1. MgPdPtAg (F-43m): r²SCAN theoretical band gap 0.00 eV
2. tetragonal Ge₂MnRuSr (No. 129): r²SCAN ρ_calc 6.55 g cm⁻³, formation energy with respect to competing phases 7 meV atom⁻¹, energy of cohesion 4.34 eV atom⁻¹, electronic DOS g(EF) 0.41 per eV per atom
3. triclinic K₅Na₇O₆ (No. 1), ISPIN = 1: r²SCAN formation energy -1.23 eV atom⁻¹
4. CoFe2Se4 (I-4): r2SCAN+rVV10 theoretical band gap 0.37 eV
5. monoclinic magnesium metavanadate (MgV₂O₆) (No. 5): r²SCAN magnetization M 0.00 Bohr magnetons per atom
6. hexagonal S₃Sr₂Th (No. 194): r2SCAN+rVV10 ρ_calc 5.45 g cm⁻³, formation energy with respect to competing phases 73 meV atom⁻¹, energy of cohesion 5.52 eV atom⁻¹
7. Eu2NI (R-3m): r²SCAN maximum magnetic moment on an individual atom 6.69 Bohr magnetons, magnetisation μ0M 1.64 T, abs(P(EF)) 100 %, FM stabilisation energy against the most favourable competing order 3 meV per magnetic atom
8. MnNi2Zn (Fm-3m): r²SCAN maximum magnetic moment on an individual atom 3.63 Bohr magnetons, magnetisation μ0M 1.22 T, abs(P(EF)) 26 %, FM stabilisation energy against the most favourable competing order 35.7 meV per magnetic atom